First-principles data

| Compound | Symmetry | Functional | Magnetization M [μB per atom] |
|---|---|---|---|
| TlLuS2O8 | R-3, no. 148 | r2SCAN+rVV10 | 0.00 |
| MgBi2Te3I2 | P-3m1, no. 164 | r2SCAN+rVV10 | 0.00 |
| Al2LiSbSe2 | I-4m2, no. 119 | r2SCAN+rVV10 | 0.00 |
| LaSrNaBr6 | P3, no. 143 | r2SCAN | 0.00 |
| SrBa2SbN | Cmcm, no. 63 | r2SCAN+rVV10 | 0.00 |
| LaNiPb | P-6m2 | r2SCAN | 0.00 |
| PdSrS | Cmcm, no. 63 | r2SCAN | 0.00 |
| Li4O(SO4) | F-43m | r2SCAN+rVV10 | 0.00 |
| KPO3 | R3m, no. 160 | HSE06 | 0.00 |
| BaGeSe3 | Cmc21 | r2SCAN+rVV10 | 0.00 |
| Bi2Au3Na3 | P-3m1, no. 164 | r2SCAN | 0.00 |
| PtK2At6 | I4/mmm, no. 139 | r2SCAN+rVV10 | 0.00 |
| BiCs2Cl3F2 | Cmcm, no. 63 | r2SCAN+rVV10 | 0.00 |
| Tc7MoZr2Sc2 | Pmmm, no. 47 | r2SCAN | 0.00 |
| TiO5Se | C2/c, no. 15 | r2SCAN+rVV10 | 0.00 |
| Sn2PdRhSc | P3m1, no. 156 | r2SCAN | 0.00 |